Crystal, Case, Theory, Remark, ¹¹⁵In quadrupolar coupling constant C_Q [MHz]
am-InGaZnO4, "In atom (bonded to 5 O; to 6 O without the defect; 2.45 Å from the defect) at an O vacancy (charge +2; the missing O was bonded to 2 In, 1 Ga and 1 Zn; nearest metals In at 2.3 Å, Zn at 2.4 Å, In at 2.5 Å, Ga at 2.8 Å and Zn at 3.3 Å)", HSE06 on r2SCAN geometries, "such values missed their lab check, which had only other elements; a learned potential made the glass", 252